Computed values

1. YCu3Pt4O12 (Im-3): r2SCAN+U intraband plasma frequency 1.99 eV, RMS Fermi velocity 2.41 ×10⁵ m/s, product of electrical resistivity ρ and carrier mean free path λ 31.4 ×10⁻¹⁶ Ω m², current spin polarisation P -80 %
2. Ca3Zn2Al9 (Immm): DFT (r2SCAN) intraband plasma frequency 4.29 eV, RMS Fermi velocity 6.76 ×10⁵ m/s, product of electrical resistivity ρ and carrier mean free path λ 19.0 ×10⁻¹⁶ Ω m², lowest plasma frequency ω_p 3.94 eV, maximum Drude plasma frequency 4.80 eV, figure of merit ρλ along the optimal transport axis 15.4 ×10⁻¹⁶ Ω m²
3. Pu2ClF6 (Immm): r2SCAN+U intraband plasma frequency 0.44 eV, RMS Fermi velocity 0.43 ×10⁵ m/s, product of electrical resistivity ρ and carrier mean free path λ 116 ×10⁻¹⁶ Ω m², lowest plasma frequency ω_p 0.08 eV, maximum Drude plasma frequency 0.66 eV, figure of merit ρλ along the optimal transport axis 52.5 ×10⁻¹⁶ Ω m²
4. Sr3Pd7Cu2 (R-3m): DFT (r2SCAN) intraband plasma frequency 2.96 eV, RMS Fermi velocity 4.21 ×10⁵ m/s, product of electrical resistivity ρ and carrier mean free path λ 25.2 ×10⁻¹⁶ Ω m², lowest plasma frequency ω_p 2.37 eV, maximum Drude plasma frequency 3.21 eV, figure of merit ρλ along the optimal transport axis 21.5 ×10⁻¹⁶ Ω m²
5. Sc4C2SbSe (P-6m2): DFT (r2SCAN) intraband plasma frequency 3.26 eV, RMS Fermi velocity 6.60 ×10⁵ m/s, product of electrical resistivity ρ and carrier mean free path λ 37.0 ×10⁻¹⁶ Ω m², lowest plasma frequency ω_p 0.60 eV, maximum Drude plasma frequency 3.98 eV, figure of merit ρλ along the optimal transport axis 25.7 ×10⁻¹⁶ Ω m²
6. Y3RhZn8 (R3m): DFT (r2SCAN) intraband plasma frequency 2.72 eV, RMS Fermi velocity 3.44 ×10⁵ m/s, product of electrical resistivity ρ and carrier mean free path λ 24.9 ×10⁻¹⁶ Ω m², lowest plasma frequency ω_p 1.76 eV, maximum Drude plasma frequency 3.10 eV, figure of merit ρλ along the optimal transport axis 19.7 ×10⁻¹⁶ Ω m²
7. W2Ir2PtB5 (Imm2): DFT (r2SCAN) intraband plasma frequency 3.50 eV, RMS Fermi velocity 3.85 ×10⁵ m/s, product of electrical resistivity ρ and carrier mean free path λ 17.6 ×10⁻¹⁶ Ω m², lowest plasma frequency ω_p 2.41 eV, maximum Drude plasma frequency 4.17 eV, figure of merit ρλ along the optimal transport axis 13.7 ×10⁻¹⁶ Ω m²
8. Zr9Mo4Si (P63/mmc): DFT (r2SCAN) intraband plasma frequency 1.82 eV, RMS Fermi velocity 1.84 ×10⁵ m/s, product of electrical resistivity ρ and carrier mean free path λ 30.5 ×10⁻¹⁶ Ω m², lowest plasma frequency ω_p 1.41 eV, maximum Drude plasma frequency 2.43 eV, figure of merit ρλ along the optimal transport axis 18.6 ×10⁻¹⁶ Ω m²
9. ZrRuPdGa (I-4m2): DFT (r2SCAN) intraband plasma frequency 4.66 eV, RMS Fermi velocity 6.97 ×10⁵ m/s, product of electrical resistivity ρ and carrier mean free path λ 15.9 ×10⁻¹⁶ Ω m², lowest plasma frequency ω_p 1.74 eV, maximum Drude plasma frequency 7.69 eV, figure of merit ρλ along the optimal transport axis 5.96 ×10⁻¹⁶ Ω m²
10. Sc2RhGa3 (P63/mmc): DFT (r2SCAN) intraband plasma frequency 1.97 eV, RMS Fermi velocity 3.11 ×10⁵ m/s, product of electrical resistivity ρ and carrier mean free path λ 43.0 ×10⁻¹⁶ Ω m², lowest plasma frequency ω_p 1.56 eV, maximum Drude plasma frequency 2.61 eV, figure of merit ρλ along the optimal transport axis 26.0 ×10⁻¹⁶ Ω m²
11. ScHfZn2 (P4/mmm): DFT (r2SCAN) intraband plasma frequency 3.43 eV, RMS Fermi velocity 3.38 ×10⁵ m/s, product of electrical resistivity ρ and carrier mean free path λ 16.3 ×10⁻¹⁶ Ω m², lowest plasma frequency ω_p 3.27 eV, maximum Drude plasma frequency 3.51 eV, figure of merit ρλ along the optimal transport axis 15.7 ×10⁻¹⁶ Ω m²
12. V3Fe2Ga2 (R-3m): DFT (r2SCAN) intraband plasma frequency 2.07 eV, RMS Fermi velocity 1.96 ×10⁵ m/s, product of electrical resistivity ρ and carrier mean free path λ 23.6 ×10⁻¹⁶ Ω m², lowest plasma frequency ω_p 1.13 eV, maximum Drude plasma frequency 2.40 eV, figure of merit ρλ along the optimal transport axis 17.7 ×10⁻¹⁶ Ω m²
13. CeZnTl (P63/mmc): DFT (r2SCAN) intraband plasma frequency 1.73 eV, RMS Fermi velocity 2.96 ×10⁵ m/s, product of electrical resistivity ρ and carrier mean free path λ 54.6 ×10⁻¹⁶ Ω m², lowest plasma frequency ω_p 1.57 eV, maximum Drude plasma frequency 1.80 eV, figure of merit ρλ along the optimal transport axis 52.8 ×10⁻¹⁶ Ω m²
14. ZrNiAl5 (P4/mmm): DFT (r2SCAN) intraband plasma frequency 4.74 eV, RMS Fermi velocity 6.64 ×10⁵ m/s, product of electrical resistivity ρ and carrier mean free path λ 16.3 ×10⁻¹⁶ Ω m², lowest plasma frequency ω_p 3.13 eV, maximum Drude plasma frequency 5.37 eV, figure of merit ρλ along the optimal transport axis 13.3 ×10⁻¹⁶ Ω m²
15. Hf6RuBi2 (P-62m): DFT (r2SCAN) intraband plasma frequency 3.26 eV, RMS Fermi velocity 3.89 ×10⁵ m/s, product of electrical resistivity ρ and carrier mean free path λ 18.7 ×10⁻¹⁶ Ω m², lowest plasma frequency ω_p 1.79 eV, maximum Drude plasma frequency 5.06 eV, figure of merit ρλ along the optimal transport axis 7.94 ×10⁻¹⁶ Ω m²
16. Ca2Pd3As5 (Ibam): DFT (r2SCAN) intraband plasma frequency 2.74 eV, RMS Fermi velocity 3.70 ×10⁵ m/s, product of electrical resistivity ρ and carrier mean free path λ 26.4 ×10⁻¹⁶ Ω m², lowest plasma frequency ω_p 1.98 eV, maximum Drude plasma frequency 3.40 eV, figure of merit ρλ along the optimal transport axis 18.2 ×10⁻¹⁶ Ω m²
17. Ni5Te (C2/m): DFT (r2SCAN) intraband plasma frequency 2.99 eV, RMS Fermi velocity 2.11 ×10⁵ m/s, product of electrical resistivity ρ and carrier mean free path λ 12.8 ×10⁻¹⁶ Ω m², lowest plasma frequency ω_p 2.48 eV, maximum Drude plasma frequency 3.32 eV, figure of merit ρλ along the optimal transport axis 10.6 ×10⁻¹⁶ Ω m²
18. LiNi6Si6 (P6/mmm): DFT (r2SCAN) intraband plasma frequency 3.96 eV, RMS Fermi velocity 5.57 ×10⁵ m/s, product of electrical resistivity ρ and carrier mean free path λ 18.0 ×10⁻¹⁶ Ω m², lowest plasma frequency ω_p 2.47 eV, maximum Drude plasma frequency 5.91 eV, figure of merit ρλ along the optimal transport axis 8.43 ×10⁻¹⁶ Ω m²
19. Sc2Mg2Cu2AuZn (P-4m2): DFT (r2SCAN) intraband plasma frequency 5.14 eV, RMS Fermi velocity 5.60 ×10⁵ m/s, product of electrical resistivity ρ and carrier mean free path λ 11.2 ×10⁻¹⁶ Ω m², lowest plasma frequency ω_p 5.06 eV, maximum Drude plasma frequency 5.18 eV, figure of merit ρλ along the optimal transport axis 10.9 ×10⁻¹⁶ Ω m²
20. Ag2SnAsTe4 (P2/m): r2SCAN+rVV10 intraband plasma frequency 3.69 eV, RMS Fermi velocity 8.24 ×10⁵ m/s, product of electrical resistivity ρ and carrier mean free path λ 30.9 ×10⁻¹⁶ Ω m², lowest plasma frequency ω_p 3.45 eV, maximum Drude plasma frequency 3.90 eV, figure of merit ρλ along the optimal transport axis 28.5 ×10⁻¹⁶ Ω m²
21. Ba2Pd4GeAs3 (P-4m2): DFT (r2SCAN) intraband plasma frequency 3.93 eV, RMS Fermi velocity 4.71 ×10⁵ m/s, product of electrical resistivity ρ and carrier mean free path λ 15.9 ×10⁻¹⁶ Ω m², lowest plasma frequency ω_p 2.03 eV, maximum Drude plasma frequency 4.60 eV, figure of merit ρλ along the optimal transport axis 11.9 ×10⁻¹⁶ Ω m²
22. Pd5SbP (P4/mmm): DFT (r2SCAN) intraband plasma frequency 4.57 eV, RMS Fermi velocity 4.45 ×10⁵ m/s, product of electrical resistivity ρ and carrier mean free path λ 12.7 ×10⁻¹⁶ Ω m²
23. La4Pd10In21 (C2/m): DFT (r2SCAN) intraband plasma frequency 3.31 eV, RMS Fermi velocity 5.32 ×10⁵ m/s, product of electrical resistivity ρ and carrier mean free path λ 25.7 ×10⁻¹⁶ Ω m², lowest plasma frequency ω_p 1.94 eV, maximum Drude plasma frequency 4.94 eV, figure of merit ρλ along the optimal transport axis 12.2 ×10⁻¹⁶ Ω m²
24. Sc2C (P-3m1): DFT (r2SCAN) intraband plasma frequency 1.69 eV, RMS Fermi velocity 2.03 ×10⁵ m/s, product of electrical resistivity ρ and carrier mean free path λ 38.2 ×10⁻¹⁶ Ω m², lowest plasma frequency ω_p 1.37 eV, maximum Drude plasma frequency 1.82 eV, figure of merit ρλ along the optimal transport axis 33.1 ×10⁻¹⁶ Ω m²